DFT results

At the r2SCAN level, Mo-doped Σ11 (113)[11̄0] symmetric tilt grain boundary in fcc Rh (substituting for Rh 1.3 Å from the boundary plane, one solute atom per 0.84 nm²) (remark: this method missed its lab check) shows a segregation energy from substitutional solution in bulk rhodium (negative when the solute is bound) of -0.01 eV.